{"formula": "GeO2/Ge(111) interface with a nearby oxygen vacancy", "case": "3.6 Å into the amorphous GeO2 from interface 1, at a site bonded to 2 Ge", "xc": "TASK", "remark": "one site in one model; shallow levels aren't counted", "Fermi-level-independent charge state within the band gap of Ge [e]": 0.00}